Computed values

Formula, Space group, Case, Theory, Remark, Substitutional energy [eV]
SnSe2O6, Pa-3, "Al substituting for Sn (Al_Sn), 1 in every 4 substituted", GGA-PBE, doubtful, -1.7
NbTi2CN2, P3m1, "Se substituting for C (Se_C), 1 in every 4 substituted", GGA-PBE, -, 2.9
barium iridium oxide Ba2IrO4, I4/mmm, "P substituting for O (P_O) (next to 1 Ir), 1 in every 20 substituted", SevenNet-0 (machine-learned potential), -, 4.4
MoSeTe, P-6m2, "Sb substituting for Se, 1 in 8", optB86b-vdW, doubtful: it includes the strain energy of another functional's geometry, 1.7